amorphous In-Ga-Zn-O (In:Ga:Zn = 1:1:2), O atom (bonded to 2 Ga and 1 Zn; 3.07 Å from the defect) at interstitial H (charge -1; as H on metal; nearest metals Zn at 1.7 Å, In at 2.1 Å, Zn at 2.3 Å, Ga at 2.6 Å and In at 3.2 Å)
functional: r²SCAN
remark: such values missed their lab check; a learned potential made the glass; usually not the lowest form at this charge
¹⁷O NMR quadrupolar coupling parameter C_Q: 5.96 MHz
asymmetry parameter of the nuclear quadrupole interaction: 0.36

WF6 on an amorphous SiO2 film surface with [OH] = 4.1 nm⁻², undissociated, 0.69 molecules/nm²
functional: RPA@PBEsol//r²SCAN+rVV10
remark: not checked against measurements; one small patch, and a learned potential made the glass; the surface is metastable, as it has a lower form; at best metastable, as a reacted form is lower in r2SCAN+rVV10
adsorption energy E_ads (negative = exothermic): -0.42 eV

zinc-blende ZnS(110), with one H2S for each top Zn, a third of them split into SH and H, etch step *Zn + *SH + HBr(g) → *Zn-Br + H2S(g) (HBr turning SH into H2S), in-plane supercell area: 1.22 nm2
functional: rev-vdW-DF2//r²SCAN+rVV10
remark: not checked against measurements; the reference surface relaxed to a lower form
E_ads before reaction (negative = bound): -0.35 eV
reaction energy from the separated reactants to the separated products: -0.52 eV
lowest reaction energy found among the sites, separated reactants to separated products: -0.53 eV

gaseous RhI3⁺, doublet, rearranged, cation of: rhodium triiodide
functional: B2GP-PLYP-D3(BJ)//ωB97X-D3(BJ)
remark: a ground state's spin is unsure
electronic energy difference E(quartet) − E(doublet): 0.49 eV

electron-induced cleavage of a free W(NH2)2 molecule into neutral W(NH2), the NH2⁺ fragment ion and 2 outgoing electrons
functional: CCSD(T)//ωB97X-D3(BJ)
remark: not checked against measurements; a ground state's spin is unsure
thermochemical threshold E_th(0 K): 15.01 eV

reaction Rh(cyclo[CH2CH2CHCHCH2CHCHCH])(EtCp)* → Rh(EtCp)* + cyclo[CH2CH2CHCHCH2CHCHCH]* on Rh(111)
functional: optB88-vdW//rev-vdW-DF2
remark: the same calculation in rev-vdW-DF2 missed its lab check; DFT didn't follow the whole path
energy barrier for the surface reaction from the adsorbed initial state: 1.03 eV

La_Hf at the 180° domain wall on (010) in polar orthorhombic HfO2 (space group Pca2_1), tetragonal order parameter of opposite sign on the two sides, polar layers in registry, local Pbca stacking, charge q = -1, defect at (0, 0, 0) referred to the nonpolar parent cell, 106 Å² of wall per defect, wall moves by O shifting across the cation plane
functional: PBEsol on r²SCAN+rVV10 geometries
remark: not checked against measurements
activation energy for motion of an equal area of pristine domain wall: 1.488 eV

amorphous InGaZnO4 cooled from the melt at 3 K/ps, In atom (bonded to 6 O at 2.10 to 2.34 Å), non-defective cell, melt-quench realization 7
functional: r²SCAN
remark: such values missed their lab check, which had only other elements; a learned potential made the glass; the sign means little, as η is near 1
C_Q(¹¹⁵In): -180 MHz
asymmetry parameter of the nuclear quadrupole interaction: 0.91

wurtzite-type GaN with boron substituted on 4.17% of the cation sites, relaxed lattice parameters and positions (zero stress), one Ga46B2N48 SQS, no configurational averaging
functional: HSE06 on r²SCAN+rVV10 geometries
remark: this method missed its lab check
theoretical band gap (counting any defect levels): 3.4 eV

amorphous indium zinc oxide with an atomic In:Zn ratio of 1:1, In atom (neighbours O at 2.04, 2.05, 2.06 and 2.20 Å; nearest metal In at 3.05 Å; 2.26 Å from the defect) at an O vacancy (charge +1; the missing O was bonded to 4 In; nearest metals In at 2.1 Å, In at 2.3 Å, In at 2.4 Å, In at 2.4 Å and Zn at 3.3 Å)
functional: LAK on r²SCAN geometries
remark: not checked against measurements; a learned potential made the glass; it may ionize in a larger cell; the isotropic part lacks core polarization; this form is never the stable one in HSE06
isotropic hyperfine interaction with the indium-115 nucleus: 526 MHz
principal hyperfine parameter A_ii of ¹¹⁵In (smallest in magnitude): 499 MHz
principal value of A(¹¹⁵In) with the second-largest magnitude: 501 MHz
strongest principal hyperfine coupling to the indium-115 nucleus: 576 MHz

reaction Si2* → 2 Si* on Si-terminated NiSi2(111)
functional: RPBE//rev-vdW-DF2
remark: an adsorbate's atoms are at most weakly bonded to each other
energy barrier for the surface reaction from the adsorbed initial state: 0.06 eV

clean (001) surface of C54-type TiSi2, reaction MoO2Cl2 → MoOCl2* + O* at a full inhibitor layer of ethanol (bound by EtOH → C2H5O* + H*; 5.1 per nm²), 1.57 nm² periodic slab model
functional: optB88-vdW//r²SCAN+rVV10
remark: not checked against measurements; from a constrained structure, not a true saddle; the inhibitors move aside, over an unknown barrier; the slab has a lower form; the top may be a constrained point on the way into the layer
transition-state energy relative to the separated reactants: -0.26 eV
shift of the transition-state energy by the inhibitor, inhibited less uninhibited surface, each at its best site: 4.69 eV

diamond-cubic Ge (space group Fd-3m), Li_Ge center, charge state -3, off-site Li (interstitial–vacancy-like), free-carrier scattering neglected, defect concentration 1×10²⁰ cm⁻³, 300 K, RTA
functional: r²SCAN + T-matrix and Boltzmann transport
remark: this method missed its lab check on dopants that give free carriers; rough, as its electronic state depends on the k-points; rough, as an atom is too loosely held to be harmonic; sensitive to a small gap between the defect's levels
frequency below which phonons contribute 50% of κ_L: 0.80 THz
phonon mean free path (MFP) at which cumulative κ reaches 50% of the total: 1100 nm

GaAs(110), with one OH on each top Ga and one H on each top As, etch step *AsH + HF(g) → F (on 1 Ga) + *AsH-H (HF splitting its H-F bond), in-plane supercell area: 1.35 nm2
functional: r²SCAN+rVV10
remark: the surface is metastable, as it has a lower form
interatomic As-H distance in the activated complex (bond made by the reaction): 2.04 Å
r(F-H) at the TS, bond broken: 0.98 Å
lower bound for the TS imaginary mode (magnitude): 85 1/cm

amorphous Ta2O5 with 4.7 OH per nm², reaction C4H9S* + H2 → BuSH + H* at a full inhibitor layer of butanethiol (bound by BuSH + OH* → C4H9S* + H2O; 3.1 per nm²), 1.27 nm² cell
functional: ωB97M-V//r²SCAN+rVV10
remark: r2SCAN+rVV10 missed its lab check on layers' densities and losses; one patch of a glass that a learned potential made; the slab has a lower form
energy barrier with respect to the adsorbed state: 1.34 eV
transition-state energy relative to the separated reactants: 1.24 eV
reaction energy from the separated reactants to the adsorbed products: 0.56 eV
reaction energy from the separated reactants to the separated products: 1.46 eV
E_des of the gaseous product: 0.90 eV

monoclinic ZrO2 (space group P2_1/c), (V_O–V_O) defect complex, charge -1, spin 1/2, on the O site with 4 Zr at a mean 2.21 Å and the O site with 4 Zr at a mean 2.21 Å, about Ci symmetry, nucleus: Zr with 6 O at 2.05 to 2.29 Å, 3.36 Å from the atom with the most spin, mean of 2 alike
functional: DD-PBE0 on HSE06 geometries
remark: hardly checked against measurements for such a metal; much of the isotropic part may be the PAW potential's error; the isotropic part is numerically unsure by about 3 MHz; the orbital term is left out, and may be large; the isotropic part lacks core polarization
⁹¹Zr isotropic hyperfine coupling constant: 16.9 MHz

near-interface Ge dangling bond backed by three Ge, SiO2 on Ge(001), 0.7 Å into the Ge from interface 1, total charge 0, reaction: Ge• + HF → Ge-F + H
functional: r²SCAN
remark: one path at one site in one model; the released atom ends up bonded, not free; an end point may not be fully relaxed; only H's modes are counted; not checked against measurements
zero-point vibrational energy (ZPVE) correction to the forward barrier height, with H: -0.197 eV
zero-point energy correction to the forward activation energy, with deuterium: -0.139 eV
zero-point energy correction to the reverse barrier for hydrogen: -0.099 eV
zero-point correction to the reverse barrier with deuterium: -0.070 eV
reaction ZPE change, products minus reactants, with ¹H: -0.098 eV
zero-point energy contribution to ΔE of reaction, with deuterium: -0.069 eV

gas-phase ion-pair formation e⁻ + Hacnac → acnac⁺ (rearranged) + H⁻ + e⁻, parent molecule: 4-methylamino-3-penten-2-one, acnac: the neutral radical of the 4-methylamino-3-penten-2-onato ligand
functional: B2GP-PLYP-D3(BJ)//ωB97X-D3(BJ)
remark: not checked against measurements
thermochemical threshold E_th(0 K): 9.57 eV

a shorted capacitor of polar (Pca21) Hf0.5Zr0.5O2 (001) between Mo(110) electrodes, 8 cation planes thick, ordered alloy, bcc Mo strained to fit the film, abrupt single-domain model, polarization counted from cubic fluorite, with 1 O removed for each outermost cation at its top interface, polarized away from the top interface
functional: LDA on r²SCAN+rVV10 geometries
remark: the same calculation in HSE06 missed its lab check
electron Schottky barrier height with polarization pointing away from the interface: 1.10 eV
E_C − E_F at the interface that the polarisation points towards: 1.25 eV
Schottky barrier for holes Φ_Bp (P away from the contact): 2.88 eV
p-type Schottky barrier with polarisation pointing towards the interface: 2.74 eV

aqueous conversion of [Pb(C2H3N3)(H2O)5]²⁺ (distorted pentagonal pyramidal, singlet, ligand bound by 1 ring N, protonated at ring N) to [Pb(C2H3N3)(H2O)3]²⁺ (seesaw, singlet, ligand bound by 1 ring N, protonated at ring N), balanced by liquid water; ligand, in any protonation state: 1,2,4-triazole
functional: PBE0-D3(BJ)/SMD//B3LYP-D4 with no outer waters
remark: not checked against measurements
standard Gibbs energy difference (products − reactants) at 25 °C: -10.6 kJ/mol

H-covered Si(001)-2×1, strained by −1.5% in its plane, reaction Sn (second layer) + Si (top layer) → Sn (top layer) + Si (second layer) (direct exchange between the top two layers; the two bonded atoms swap places directly, with no adatom or vacancy to help), 2.29 nm² cell
functional: rev-vdW-DF2//r²SCAN+rVV10
remark: not checked against measurements
net energy change on reaction, ΔE: -0.04 eV

otherwise Cl-terminated Si(001)-(2×1), reaction SiH2(g) → SiH2* (addition to dangling bonds; the Si atom bridges the two sites) at the two atoms of one dimer (bare Ge and bare Ge), 2.36 nm² simulation cell
functional: RPBE//r²SCAN+rVV10
remark: not checked against measurements; a structure isn't fully relaxed
reaction energy from separated reactants to product: -2.60 eV

an O vacancy in amorphous Ga-Zn oxide (Ga:Zn = 2:1), mean over samples, Fermi level at the conduction band minimum, against ½O2
functional: r²SCAN
remark: a learned potential made the glass; not checked against measurements
formation energy E^f[X^q] of the lowest-energy site, q = +2: 3.03 eV
formation energy E^f[X^q] of the lowest-energy site, q = 0: 2.93 eV

clean Si(001)-(2×1) with rebonded SB steps, reaction AsH2C(CH3)3(g) → AsHC(CH3)3* + H* (dissociative adsorption) at two neighbouring rebonded atoms at a step's foot (bare Si and bare Si), 4.73 nm² simulation cell
functional: rev-vdW-DF2//r²SCAN+rVV10
remark: r2SCAN+rVV10 missed its lab check on barriers; the steps were kept buckled, though a level form with spins is lower in some methods
transition-state energy relative to the separated reactants: -1.21 eV

wurtzite GaN, (B_Ga–N_i) defect complex, charge +2, spin 1/2, about Cs symmetry, nucleus: Ga with 4 N at 1.91 to 1.94 Å, 4.05 Å from the atom with the most spin
functional: HSE06
remark: the isotropic part lacks core polarization
isotropic hf interaction constant a of ⁶⁹Ga: 16.0 MHz
axial hyperfine coupling constant b of ⁶⁹Ga (with A∥ = a + 2b): 1.93 MHz

CaRh2B2 (space group Fddd), r2SCAN-optimized geometry with lattice parameters a < b < c
functional: LAK + Boltzmann transport with a constant relaxation time
remark: the same calculation in r2SCAN missed its lab check on Hall coefficients for a constant mean free path
ordinary low-field Hall coefficient R_H for B ∥ a at 295 K (negative for electrons): 16.9 ×10⁻¹⁰ m³/C
ordinary Hall effect (OHE) coefficient in a weak b-axis magnetic field at 295 K (negative for electrons): 3.47 ×10⁻¹⁰ m³/C
ordinary weak-field Hall coefficient at 295 K with the field along the c axis (negative for electron-like carriers): -8.17 ×10⁻¹⁰ m³/C
ordinary Hall effect (OHE) coefficient averaged over orientations at 295 K (weak field, negative for electrons): 4.08 ×10⁻¹⁰ m³/C

the aqueous reaction H3PO4 + SiH(OH)2(NHSiH3) → SiH3(NH2) + P(O)(OH)2(OSiH(OH)2), undissociated molecules at 1 mol/L in pure water, no explicit solvent
functional: ωB97M-V/C-PCM//B3LYP-D4
remark: checked against only a few measurements
G(products) − G(reactants) at 25 °C: -35.9 kJ/mol

amorphous indium gallium oxide with an atomic In:Ga ratio of 3:1, O atom (bonded to 2 In and 1 Ga; 3.21 Å from the defect) at an O vacancy (charge +2; the missing O was bonded to 3 In and 1 Ga; nearest metals In at 2.4 Å, In at 2.4 Å, In at 2.7 Å, Ga at 3.0 Å and Ga at 3.5 Å)
functional: r²SCAN
remark: such values missed their lab check; a learned potential made the glass; includes a lasting rearrangement of the glass
¹⁷O NMR quadrupolar coupling parameter C_Q: 5.19 MHz
asymmetry parameter of the nuclear quadrupole interaction: 0.47

the gas-phase dissociation OsF4⁻ → OsF3 + F⁻
functional: ωB97M-V//ωB97X-D3(BJ)
remark: not checked against measurements
dissociation energy (T = 0 K): 4.96 eV

dissociation of adsorbed CH2C into adsorbed CHC and H on Mo(111)
functional: harmonic transition-state theory on rev-vdW-DF2
remark: this method missed its lab check on barriers
base-10 logarithm of the forward reaction rate constant in s⁻¹ at 200 °C: 11.2
base-10 logarithm of the forward reaction rate constant in s⁻¹ at 300 °C: 11.5
base-10 logarithm of the forward reaction rate constant in s⁻¹ at 400 °C: 11.7
300 °C reverse rate constant per site at unit coverages, log10(k/s⁻¹): 4.3

gas-phase dissociative ionization e⁻ + GeMe2Br2 → GeMeBr2 + CH3⁺ + 2 e⁻
functional: B2GP-PLYP-D3(BJ)//ωB97X-D3(BJ)
remark: not checked against measurements
thermochemical threshold E_th(0 K): 13.04 eV

an isolated pair of neutral N and Cl atoms, lowest electronic state found, relative to the separate atoms
functional: scalar-relativistic MP2
remark: not checked against measurements
pair potential V(r) at r = 0.35 Å: 820.5 eV
pair potential V(r) at r = 0.4 Å: 585.9 eV
pair potential V(r) at r = 0.45 Å: 433.3 eV
pair potential V(r) at r = 0.5 Å: 330.8 eV
pair potential V(r) at r = 0.6 Å: 205.6 eV
pair potential V(r) at r = 0.7 Å: 122.2 eV